Simulation summary

compound  space group  system  theory  remark  result
the gas-phase reaction ZnMe(NHiPr) → ZnHMe + HN=CMe2  -  -  PBE0-D3(BJ)  -  modulus of the imaginary harmonic frequency of the transition structure 641 cm-1; interatomic distance between carbon and hydrogen in the transition state, for the bond that breaks 1.669 angstrom; interatomic distance between zinc and nitrogen in the transition state, for the bond that breaks 2.041 angstrom; d_TS(Zn-H), forming bond 1.674 angstrom
Ti-doped monoclinic ZrO2 (P21/c) with 6.25% of cation sites substituted  -  coherent with the (111) plane of the polar phase at 0% biaxial strain, in its own most stable orientation, one SQS supercell (Zr30Ti2O64)  r2SCAN+rVV10  not checked against measurements; the monoclinic phase is strongly distorted  relative energy with respect to the ferroelectric Pca2_1 film 28.6 meV per formula unit
gaseous ICl⁻  -  doublet, anion of: iodine monochloride  ωB97X-D3(BJ)  -  ZPVE 0.012 eV; harmonic vibrational frequency 195 cm-1
wz-GaN:Be,Ti with 12.5% Be and 12.5% Ti as percentages of all cation sites  -  relaxed lattice parameters and positions (zero stress), one Ga36Be6Ti6N48 SQS, no configurational averaging  r2SCAN+rVV10  -  Q_Bader(Ga), mean 1.66 e; Q_Bader(Ti), mean 2.04 e; Q_Bader(Be), mean 1.73 e; Q_Bader(N), mean -1.71 e
the reaction chain-C6* → CCCCC* + C* on Al-terminated Al3Ta(110)  -  chain-C6: a chain of bare carbon atoms  harmonic transition-state theory on r2SCAN+rVV10//rev-vdW-DF2  the same calculation in rev-vdW-DF2 missed its lab check on barriers  log10 of the forward rate constant in s⁻¹ at 200 °C -3.4; log10 of the forward rate constant in s⁻¹ at 300 °C -0.7; log10 of the forward rate constant in s⁻¹ at 400 °C 1.2; log10 of the site-normalized backward rate constant in s⁻¹ at unit coverages, 300 °C 7.4
LaSi2  I41/amd  off-center La on Si's site  PBEsol + defect scattering theory  not checked against measurements  Tr(Δρ_0)/(3c) (c → 0) 30.1 μΩ cm per at.%
bare (100) face of TiN  -  TiCl4 adsorbed on a full inhibitor layer of acetic acid (bound by AcOH → C2H3O2* + ½ H2; 5.6 per nm²), less one molecule per cell,, 1.78 nm² surface unit cell, gas-phase pressure of 10 Pa  transition-state theory on rev-vdW-DF2//r2SCAN+rVV10  not checked against measurements; with estimated vibrations  base-10 logarithm of the equilibrium fractional coverage of the intact adsorbate at 250 °C, without reactions -1.4
scandium replacing aluminum paired with a vacancy of nitrogen at the 180-degree domain wall on (21-30) in wurtzite AlN  -  IDB* wall with one kink per 2.5 unit cells, moving by kink propagation, q = +1, defect sites (0.333, 0.667, 0) and (0.333, 0.667, 0.5) in the non-polar parent cell, wall area per defect 82 Å²  PBEsol on r2SCAN+rVV10 geometries  not checked against measurements; uncorrected for its images' field, which can attract the wall  barrier to the wall stepping through the defect in the more favorable direction 0.525 eV; activation energy of the single wall step that crosses the defect, taken in the harder direction 0.532 eV; overall activation energy for the domain wall to cross the defect, easier direction 1.182 eV; overall activation energy for the domain wall to cross the defect, harder direction 1.448 eV
Ge–Cl bond-breaking reaction of Ge(OH)3-Cl with H3PO4 in water  -  extra explicit waters: 3, etchant: 1 M, mechanism: associative  LC-ωPBE-D3(BJ)/SMD//B3LYP-D4  this method missed its lab check  Gibbs free energy of the reactant complex relative to the separated reactants at 25 °C 17.8 kJ mol⁻¹; activation free energy from the separated reactants to the first transition state (Ge–O bond formation) at 25 °C 28.0 kJ mol⁻¹; free-energy difference at 25 °C (first intermediate, an adduct, minus separated reactants) 11.8 kJ mol⁻¹; Gibbs free energy change from the isolated reactants to the second transition state (hydrogen transfer) at 25 °C 29.1 kJ mol⁻¹; ΔG of the second intermediate vs. separated reactants (adduct, 25 °C) 19.4 kJ mol⁻¹; G_rel of the 3rd TS (Ge–Cl bond scission with H transfer, T = 25 °C, zero at isolated reactants) 24.8 kJ mol⁻¹
amorphous In-Ga-Zn oxide (In:Ga:Zn = 1:1:4)  -  Zn atom (bonded to 4 O; to 5 O without the defect; 2.69 Å from the defect) at interstitial H (charge +1; as a hydroxyl; nearest metals Ga at 2.5 Å, Zn at 2.5 Å, Zn at 2.6 Å, Zn at 2.7 Å and In at 2.8 Å)  LAK on r2SCAN geometries  such values missed their lab check; a learned potential made the glass  ⁶⁷Zn quadrupolar coupling constant C_Q 16.9 MHz
N_O in amorphous In-Ga-Zn-O (In:Ga:Zn = 4:1:1)  -  O site with Ga–O = 1.98 Å and In–O = 2.11, 2.23, 2.43 Å before defect formation, E_F = E_CBM, chemical potentials from ½N2 and ½O2  r²SCAN  a learned potential made the glass; not checked against measurements, and a related check on crystals missed; one site in one model  defect formation energy E^f[X^q] for q = +1 5.51 eV; defect formation energy E^f[X^q] for q = -1 4.52 eV
β-Ni3Sb  Fm-3m  r2SCAN-relaxed structure  PBEsol + Boltzmann transport with a constant mean free path  the same calculation in r2SCAN missed its lab check; the lattice has imaginary phonons at 295 K in one or more functionals  ordinary R_H (295 K, B → 0) 0.119 ×10⁻¹⁰ m³/C
amorphous Si2N2O with surface coverages of 1.7 nm⁻² for NH2, 3.4 nm⁻² for OH and 3.4 nm⁻² for NH  -  reaction O-H* + SiH3Me → O-SiH2Me* + H2 (SiH3Me = methylsilane), surface cell area 1.18 nm²  r2SCAN+rVV10  its edge-sharing tetrahedra may be unusually reactive; one patch of a glass that a learned potential made; the slab has a lower form  interatomic distance across the newly formed Si–O bond in the relaxed product 1.64 angstrom
O vacancy in the vicinity of the a-SiO2/a-Al2O3 interface  -  1.2 Å into the amorphous Al2O3 from interface 1, total charge 0, reaction: the O vacancy + H2 → 2 H on its cations  r2SCAN+rVV10 + transition-state theory with a kT/h prefactor  one path at one site in one model; not checked against measurements  log10 k_f (k_f in s⁻¹, ZPE-corrected) at 125 °C 10.7; log10 k_f (k_f in s⁻¹, ZPE-corrected) at 400 °C 11.8; log10 of the ZPE-corrected reverse rate constant in s⁻¹ at 125 °C -20.2; log10 of the ZPE-corrected reverse rate constant in s⁻¹ at 400 °C -6.4
bare Ru(0001)  -  (cyclopentadienyl)tris(dimethylamido)hafnium adsorbed on a full inhibitor layer of bis(dimethylamino)dimethylsilane (bound by SiMe2(NMe2)2 → SiC6H17N2* + ½ H2; 1.9 per nm²), less one molecule per cell,, 1.57 nm² cell  r2SCAN+rVV10  not checked against measurements  energy of molecular adsorption, with negative values meaning bound -1.79 eV
a-In–Ga–Zn–O with cation ratio In:Ga:Zn = 1:3:2  -  Zn atom (bonded to 5 O and 1 H; to 6 O without the defect; 2.12 Å from the defect) at an O vacancy holding one H (charge +1; as H on metal; the missing O was bonded to 1 Ga and 3 Zn; nearest metals Ga at 1.7 Å, Zn at 2.1 Å, Zn at 2.1 Å, Zn at 2.3 Å and Ga at 3.0 Å)  HSE06 on r2SCAN geometries  such values missed their lab check; a learned potential made the glass  ⁶⁷Zn quadrupolar coupling constant C_Q 14.3 MHz
Al2La  Fd-3m  interstitial La  GGA-PBEsol  not checked against measurements; its lowest form is La on Al's site plus Al interstitial  E_f,eff (300 °C, stoichiometric composition) 4.24 eV; binding energy of the complex for La on Al's site and Al interstitial (energy cost of separating the pair) 0.98 eV
the gas-phase ion-pair formation e⁻ + RuMe2 → RuMe⁺ + CH3⁻ + e⁻  -  -  B2GP-PLYP-D3(BJ)//ωB97X-D3(BJ)  not checked against measurements; a ground state's spin is unsure  0 K thermochemical limit for the reaction 9.78 eV
an extra In atom in amorphous silicon oxycarbide with 9% C and no H  -  mean over cells' lowest sites  HSE06 on r2SCAN geometries  not checked against measurements; the glass is a bond-switching model; a charge between them is left out, as it didn't stay on the guest  (3+/+) defect level above the top of the valence band 0.27 eV
P + K system (two neutral atoms in free space)  -  most stable electronic state found  scalar-relativistic r2SCAN  -  energy of the HOMO with the atoms 1.6 Å apart -4.11 eV; energy of the HOMO with the atoms 1.8 Å apart -4.02 eV; energy of the HOMO with the atoms 2 Å apart -3.89 eV; energy of the HOMO with the atoms 2.2 Å apart -3.37 eV; energy of the HOMO with the atoms 2.4 Å apart -3.14 eV; energy of the HOMO with the atoms 2.6 Å apart -2.94 eV
RhAl  Pm-3m  free-standing 4 nm thick (110) film, 19 atomic layers, 300 K, current along [001], by projection on atomic spheres  r²SCAN  -  surface-state fraction G_SS/G of the ballistic conductance (states over 75% localised within 5 Å of the surface) 15 %
w-aluminium nitride  -  Be–vacancy complex (Be_Al–V_Al), total magnetic moment 0 μB for q = -2 and 1 μB for q = -3  HISS  the spin is unsure; may be a broken-symmetry spin state; the pair isn't bound at some charges; such values missed their lab check  PL FWHM (0 K, electron capture, initial charge -2) 0.60 eV; PL FWHM (0 K, hole capture, initial charge -3) 0.58 eV
amorphous SiO2 with 4.1 OH/nm²  -  H2 adsorbed on a full inhibitor layer of 2,2,6,6-tetramethyl-3,5-heptanedione (enol) (bound by Hthd + OH* → C11H19O2* + H2O; 1.4 per nm²), surface cell area 1.45 nm²  rev-vdW-DF2//r2SCAN+rVV10  r2SCAN+rVV10 missed its lab check on layers' densities and losses; one patch of a glass that a learned potential made; the reference surface relaxed to a lower form; the slab has a lower form  energy of molecular adsorption, with negative values meaning bound -0.06 eV
the aqueous cleavage of the Sn-O bond of Sn(OH)3-OGa(OH)2(H2O) (a cluster model of an oxide of In, Ga, Zn or Sn, such as IGZO or ITO) by acid hydrolysis with H3O⁺  -  3 further explicit waters, etchant at 1 mol/L, hydrolysis  ωB97M-V/SMD//B3LYP-D4  this method missed its lab check; the metal has fewer neighbors than in many solids, so may react far more easily than its film; the metal may hold too few waters; ωB97M-V's barriers on metals are below measured ones; forms with a further bridge, which can be much lower, were left out  Gibbs free energy of activation ΔG‡ at 25 °C for the greatest climb from the reactants or any previously reached minimum 43.5 kJ mol⁻¹; log10 k (Eyring, per bond, k in s⁻¹, 25 °C, 1 M etchant) 5.2
GaN (P63mc) with S on 2.78% of the N sites (1.2×10²¹ cm⁻³)  -  periodic array of neutral dopants, at the undoped r2SCAN lattice, no spin-orbit coupling  HSE06 on r2SCAN geometries  this method missed its lab check  rigid-band blue shift of the absorption edge of the undoped host at the same electron density 1.528 eV; m*_opt (undoped host, rigid bands, same electron concentration) 0.446 m₀; unscreened free-carrier plasma energy from rigid filling of the undoped host's conduction bands to the same electron concentration 1.94 eV
Si(111) with each surface Si atom capped by one hydrogen atom  -  reaction Si-H* + AlMe2(OiPr) → Si-AlMe(OiPr)* + CH4 (ligand exchange on a hydrogen-ended surface), cell area 1.15 nm²  HSE06-D3(BJ)//r2SCAN+rVV10  its k-points omit Γ, so the gap may be too wide  lowest unoccupied energy level of the product slab with respect to vacuum, without any gaseous by-product -2.99 eV
low-density a-InGaZnO4 (ρ = 5.53 g/cm³)  -  O atom (neighbours Ga at 1.81 Å (which has 4 O), Zn at 1.92 Å (4 O), In at 2.17 Å (4 O); 3.32 Å from the defect) at an O vacancy (charge 0; the missing O was bonded to 2 In and 1 Ga; nearest metals In at 1.5 Å, Ga at 1.7 Å, In at 2.5 Å, Zn at 3.2 Å and In at 3.5 Å)  LAK ΔSCF on r2SCAN geometries  not checked against measurements; a learned potential made the glass  core-electron binding energy shift ΔCEBE of O 1s from the O mean in the defect-free film 0.19 eV
Hf2Si2O5N2 with an amorphous structure  -  reaction Si-N + H2O → Si-OH + H-N of one molecule with one Si-N bond, at one 1.69 Å bond picked as typical, with the attacked Si bonded to 3 O and 1 N, and the leaving N to 2 Si and 1 Hf at angles of 121° and 139° to the bond  PBE0-D3(BJ) on r2SCAN+rVV10 geometries  a learned potential made the glass; the attacked bond doesn't fully break  calculated E_g(Γ) at the transition state 5.30 eV; calculated cell bandgap at the Γ point after the reaction 5.24 eV
Pbcn ZrO2 (100) slab in vacuum (2 cation layers)  -  Miller indices referred to a 5.0 × 5.6 × 5.2 Å cell, clean surface  r2SCAN on r2SCAN+rVV10 geometries  not checked against measurements; the Pbcn crystal isn't quite a minimum; the film left that phase as it relaxed, and what it became depends on the search  surface excess energy per unit area relative to the parent crystal, averaged over both sides 1.237 J/m^2; energy with respect to the bulk monoclinic (P21/c) phase 1249.0 meV per cation; size of the vacuum-level shift from one face to the other 0.00 eV
ion-pair production in the gas phase (e + SiF3(OAc) → SiF2(OAc)⁺ + F⁻ + e)  -  -  B2GP-PLYP-D3(BJ)//ωB97X-D3(BJ)  not checked against measurements  0 K thermochemical limit for the reaction 10.06 eV
the gas-phase ion-pair formation e⁻ + IrO2I → IrOI⁺ + O⁻ + e⁻  -  -  ωB97M-V//ωB97X-D3(BJ)  not checked against measurements; unsure, as CCSD(T) disagrees; a ground state's spin is unsure; spin-contaminated  0 K thermochemical limit for the reaction 12.83 eV
gas-phase dissociative ionization e⁻ + TaCl4(OtBu) → TaCl4⁺ + OtBu + 2 e⁻  -  -  B2GP-PLYP-D3(BJ)//ωB97X-D3(BJ)  not checked against measurements  0 K thermochemical limit for the reaction 11.57 eV